At the r2SCAN meta-GGA level, ScAl2CON in R-3m shows a mean electron effective mass of 1.60 m_e.
According to r2SCAN meta-GGA, triclinic Bi2K4O5 in P-1 has a mean electron effective mass of 1.80 m_e.
According to r2SCAN+U, trigonal Ag2CrGaO4 in P-3m1 has a mean electron effective mass of 0.56 m_e.
At the r2SCAN+rVV10 level, RbTlGeSeS2 in C2/m shows a mean electron effective mass of 1.20 m_e.
At the r2SCAN+U level, Li2WF6 in P42/mnm shows a mean electron effective mass of 22.00 m_e.
According to r2SCAN meta-GGA, tetragonal CaO8V2Zr in I-4m2 has a mean electron effective mass of 1.00 m_e.
At the r2SCAN meta-GGA level, TlIn3F10 in Pmma shows a mean electron effective mass of 1.10 m_e.
At the r2SCAN+rVV10 level, monoclinic ClGeSb in P2/m shows a mean electron effective mass of 0.29 m_e.
According to r2SCAN+rVV10, monoclinic BrI2Np in C2/m has a mean electron effective mass of 9.40 m_e.
At the r2SCAN+U level, Li2Ni3SbO8 in R-3 shows a mean electron effective mass of 5.70 m_e.
According to r2SCAN+rVV10, rhombohedral BiPr3Rb4S8 in R-3m has a mean electron effective mass of 0.69 m_e.
At the r2SCAN meta-GGA level, cubic CoH6NaSr in F-43m shows a mean electron effective mass of 0.79 m_e.
At the r2SCAN meta-GGA level, rhombohedral F9Ga2In3 in R-3c shows a mean electron effective mass of 0.54 m_e.
According to r2SCAN meta-GGA, monoclinic Ag2F6Sn in P21/c has a mean electron effective mass of 0.55 m_e.
At the r2SCAN meta-GGA level, cubic BaCaHfO6Sn in F-43m shows a mean electron effective mass of 0.38 m_e.
At the r2SCAN meta-GGA level, orthorhombic F11Hf2Sn in Ibam shows a mean electron effective mass of 9.30 m_e.
At the r2SCAN+rVV10 level, tetragonal Ba2BiCa2SSb in I4mm shows a mean electron effective mass of 0.26 m_e.
At the r2SCAN+rVV10 level, monoclinic CrKP2S3Se4 in C2 shows a mean electron effective mass of 4.20 m_e.
According to r2SCAN meta-GGA, trigonal CaHfIrO6 in P-31c has a mean electron effective mass of 3.90 m_e.
According to r2SCAN meta-GGA, trigonal F6GeNaRb in P312 has a mean electron effective mass of 0.65 m_e.
According to r2SCAN+rVV10, monoclinic AuK3Se13 in P2/c has a mean electron effective mass of 0.64 m_e.
At the r2SCAN meta-GGA level, triclinic Ag2AlF8Pb in P-1 shows a mean electron effective mass of 6.20 m_e.
According to r2SCAN meta-GGA, trigonal AcK3O6Sb2 in P-3m1 has a mean electron effective mass of 0.88 m_e.
According to r2SCAN meta-GGA, BiSnSbO6 in P312 has a mean electron effective mass of 0.47 m_e.